Computed values

At the r²SCAN+rVV10 level, a surface N atom (bonded to 4 Ta, and to Si of the adsorbate; 0.3 Å above the adsorbate-free surface's top heavy atom) beside reacted SiH3Cl (split into SiH2 (on N and Ta), H (on Ta) and Cl (on Ta)) on distorted, bare (100) slab of cubic TaN (coverage 0.65 per nm²) (remark: the thin slab distorts; the surface is metastable, as it has a lower form; other products may be lower) shows a length of the shortest nitrogen–tantalum bond of 2.21 Å, a max. N-Ta bond distance of 2.23 Å and a substrate–adsorbate bond distance d(N–Si) of 1.79 Å.